DFT results

A surface Mo atom (bonded to 2 O and 10 Mo, and to F of the adsorbate; 1.1 Å below the adsorbate-free surface's top heavy atom; one of 2 alike) beside reacted F2 (split into 2 × F (on Mo)) on Mo(110) with one threefold-site O atom per two top-layer Mo atoms (2×1 periodicity) (coverage = 0.89/nm2) was studied in r²SCAN ΔSCF on r²SCAN+rVV10 geometries (remark: its lab check passed, but had no case like this; other products may be lower), where its E_B(Mo 3d5/2) (E_F = 0, calibrated to one experimental line) equals 228.39 eV, its Mo 3d5/2 CLS relative to the substrate component equals 0.49 eV, its initial-state term of ΔE_B(Mo 3d5/2) relative to the substrate line equals 0.62 eV and its final-state relaxation term in BE(Mo 3d5/2) − BE(substrate Mo 3d5/2) equals -0.13 eV.